non-crystalline In-Ga oxide of metal composition In:Ga = 2:1, O atom (bonded to 3 In; 3.09 Å from the defect) at an O vacancy (charge +2; the missing O was bonded to 1 In and 2 Ga; nearest metals Ga at 2.6 Å, In at 2.7 Å, In at 2.9 Å, Ga at 2.9 Å and Ga at 3.5 Å) by r2SCAN (remark: not checked against measurements; a learned potential made the glass; includes a lasting rearrangement of the glass; without the cell's charged background, about 0.2 eV higher per unit of positive charge; with the core hole its sign may differ) -> O 1s XPS binding energy shift (initial-state approximation) referenced to the mean of all O sites in the defect-free film -0.48 eV, O 1s binding energy shift in the initial-state approximation, relative to the same atom without the defect 0.10 eV
hydroxylated m-HfO2(-111) surface (OH coverage: 2.3 nm⁻² terminal, 2.3 nm⁻² bridging), band of the antisymmetric C-H stretch of CH2 bonded to Al and C (mixed with the antisymmetric C-H stretch of CH3 bonded to C; one mode per cell) at the reacting site after the step O-H* + AlEt3 → O-AlEt2* + C2H6, 1.3 nm² cell by r²SCAN+rVV10 (remark: not checked against measurements; the product may have lower forms) -> IR intensity per cell from the dynamic dipole normal to the surface 0.3 km/mol
F-terminated Si(100)-(2×1) (one F per dimer atom), etch step (*Si)2(*SiF)SiF + CF3(g) → (*Si)(*SiF)SiF(CF3) + *Si• (CF3• breaking the Si-Si back bond), 1.18 nm² cell by RPBE//r²SCAN+rVV10 (remark: not checked against measurements) -> E_ads of the reactant (negative if bound) 0.24 eV, relative energy of the product (separated reactants = 0) 0.06 eV
a single Hf adatom at an A step (with a square microfacet) of Pt(111) by transition-state theory on PBEsol (remark: the same calculation in r2SCAN+rVV10 missed its lab check on barriers; the adatom is metastable, as it's lower once it enters or rearranges the surface; the prefactor is assumed, and may be tenfold off) -> frequency per pathway of exchange descent at the step edge at 25 °C 1.6e+10 s⁻¹, frequency per pathway of exchange descent at the step edge at 100 °C 4.4e+10 s⁻¹